Calculated properties

amorphous InGaZnO4 of low density (4.75 g/cm³), O atom (bonded to 2 In and 1 Zn; 3.48 Å from the defect) at interstitial H (charge +1; as a hydroxyl; nearest metals Zn at 2.6 Å, Zn at 2.6 Å and In at 3.1 Å) by LAK on r2SCAN geometries (remark: such values missed their lab check; a learned potential made the glass) -> quadrupole coupling C_Q of ¹⁷O 4.56 MHz